With DFT (r2SCAN), we obtain for hexagonal MoRu<sub>7</sub> in P-6m2 a real part ε<sub>1</sub> of the complex permittivity for 633 nm light of 0.45 and an Im(ε) at 633 nm of 51.
With DFT (r2SCAN), we obtain for orthorhombic Al<sub>2</sub>LaPt in Cmcm a number of 3p electrons per aluminum atom in filled states of 2.1 and an occupied Al 3p band center relative to the Fermi level of -2.87 eV.